Calculated properties

According to PBEsol, the (10-10) face of tin bismuth telluride Sn3BiTe4 (space group R-3m) (4.0 Å film) (remark: doubtful: the cells may differ in a second way, such as a distortion that only some of them made, so their differences needn't come from the stated change) has a density of states within about 0.2 eV of the Fermi level of 0.422 states/eV per atom.